formula, system, theory, remark, initial-state ΔBE(O 1s) vs. the O mean in the defect-free film [eV], "O 1s BE shift (initial state only, same atom, defective minus pristine) [eV]"
amorphous In-Zn oxide (In:Zn = 1:5), "O atom (bonded to 2 In and 3 Zn; 3.92 Å from the defect) at interstitial H (charge +1; as a hydroxyl; nearest metals Zn at 2.3 Å, Zn at 2.4 Å, In at 2.5 Å, In at 2.7 Å and Zn at 2.9 Å)", DFT-r2SCAN, "not checked against measurements; a learned potential made the glass; without the cell's charged background, about 0.2 eV higher per unit of positive charge; with the core hole its sign may differ", 0.31, 0.00
"indium zinc oxide (amorphous, 2 In per 1 Zn)", "O atom (bonded to 2 In and 2 Zn; 2.77 Å from the defect) at interstitial H (charge -1; as H on metal; nearest metals Zn at 1.6 Å, Zn at 1.7 Å, In at 2.9 Å, In at 3.3 Å and Zn at 3.6 Å)", DFT-r2SCAN, "not checked against measurements; a learned potential made the glass; usually not the lowest form at this charge; includes a lasting rearrangement of the glass; without the cell's charged background, about 0.2 eV higher per unit of positive charge; with the core hole its sign may differ", -0.24, -0.08
amorphous In-Ga-Zn oxide (In:Ga:Zn = 5:1:3), "O atom (bonded to 2 In and 2 Zn; 3.68 Å from the defect) (the higher in shift of 2 such) at interstitial H (charge -1; as a hydroxyl; nearest metals Zn at 2.5 Å, Zn at 2.8 Å, In at 2.8 Å, In at 2.8 Å and Zn at 2.8 Å)", DFT-r2SCAN, "not checked against measurements; a learned potential made the glass; it may ionize in a larger cell; metals trap two of the electrons, and in HSE06 such forms are almost never as stable as charge +1; includes a lasting rearrangement of the glass; without the cell's charged background, about 0.2 eV higher per unit of positive charge; with the core hole its sign may differ", 0.60, 0.26
amorphous In-Ga-Zn-O (In:Ga:Zn = 5:1:6), "O atom (bonded to 1 In, 1 Ga and 1 Zn; 3.83 Å from the defect) at an O vacancy (charge +2; the missing O was bonded to 2 In and 2 Zn; nearest metals Zn at 2.1 Å, In at 2.2 Å, In at 2.6 Å, Zn at 2.8 Å and Zn at 3.1 Å)", DFT-r2SCAN, "not checked against measurements; a learned potential made the glass; without the cell's charged background, about 0.2 eV higher per unit of positive charge; with the core hole its sign may differ", -0.28, 0.00